First-principles data

layered hexagonal (held flat) GaN with Y on 16.7% of the cation sites, clamped to the wurtzite phase's (0001) plane at +3% biaxial strain, one quasi-random Ga40Y8N48 cell | r2SCAN (remark: not checked against measurements) | energy relative to the wurtzite film: 325.0 meV per formula unit
(Ca, Si) co-doped layered hexagonal AlN with 8.33% Ca and 8.33% Si on the cation sites, layers held flat, in-plane lattice fixed to that of wurtzite (0001) at +2% biaxial strain, one Al40Ca4Si4N48 special quasirandom structure | r2SCAN (remark: not checked against measurements) | energy relative to the wurtzite film: 328.6 meV per formula unit
layered hexagonal (held flat) Al0.75Sc0.25N with La on 8.33% of the cation sites, clamped to the wurtzite phase's (0001) plane at +2% biaxial strain, one quasi-random Al32Sc12La4N48 cell | r2SCAN (remark: not checked against measurements) | energy relative to the wurtzite film: 232.8 meV per formula unit
layered hexagonal (held flat) AlN with Zn on 8.33% of the cation sites and Si on 8.33% of the cation sites, clamped to the wurtzite phase's (0001) plane at 0% biaxial strain, one quasi-random Al40Zn4Si4N48 cell | HSE06 on r²SCAN+rVV10 geometries (remark: not checked against measurements) | energy relative to the wurtzite film: 454.4 meV per formula unit
Lu-substituted AlN in the layered hexagonal phase, kept flat, with Lu at 16.7% cation-site occupancy, in-plane lattice fixed to that of wurtzite (0001) at +2% biaxial strain, one Al40Lu8N48 special quasirandom structure | LDA (remark: not checked against measurements) | energy relative to the wurtzite film: 212.2 meV per formula unit
Mg-substituted ZnO in the layered hexagonal phase, kept flat, with Mg at 66.7% cation-site occupancy, in-plane lattice fixed to that of wurtzite (0001) at -1% biaxial strain, one Mg32Zn16O48 special quasirandom structure | PBEsol (remark: not checked against measurements) | energy relative to the wurtzite film: 195.5 meV per formula unit
Ga-substituted Al0.67Sc0.33N in the layered hexagonal phase, kept flat, with Ga at 16.7% cation-site occupancy, in-plane lattice fixed to that of wurtzite (0001) at -3% biaxial strain, one Al24Sc16Ga8N48 special quasirandom structure | PBEsol (remark: not checked against measurements) | energy relative to the wurtzite film: 455.6 meV per formula unit
layered hexagonal (held flat) Al0.67Sc0.33N with B on 8.33% of the cation sites, clamped to the wurtzite phase's (0001) plane at +3% biaxial strain, one quasi-random Al28Sc16B4N48 cell | r²SCAN+rVV10 (remark: not checked against measurements) | energy relative to the wurtzite film: 117.3 meV per formula unit
Sc-substituted AlN in the layered hexagonal phase, kept flat, with Sc at 41.7% cation-site occupancy, in-plane lattice fixed to that of wurtzite (0001) at -3% biaxial strain, one Al28Sc20N48 special quasirandom structure | r²SCAN+rVV10 (remark: not checked against measurements) | energy relative to the wurtzite film: 397.9 meV per formula unit
Sc-substituted AlN in the layered hexagonal phase, kept flat, with Sc at 25% cation-site occupancy, in-plane lattice fixed to that of wurtzite (0001) at 0% biaxial strain, one Al36Sc12N48 special quasirandom structure | PBEsol (remark: not checked against measurements) | energy relative to the wurtzite film: 240.2 meV per formula unit
B-substituted AlN in the layered hexagonal phase, kept flat, with B at 8.33% cation-site occupancy, in-plane lattice fixed to that of wurtzite (0001) at -2% biaxial strain, one Al44B4N48 special quasirandom structure | r²SCAN+rVV10 (remark: not checked against measurements) | energy relative to the wurtzite film: 527.3 meV per formula unit
layered hexagonal (held flat) GaN with Gd on 8.33% of the cation sites, clamped to the wurtzite phase's (0001) plane at -3% biaxial strain, one quasi-random Ga44Gd4N48 cell | PBEsol (remark: not checked against measurements) | energy relative to the wurtzite film: 563.1 meV per formula unit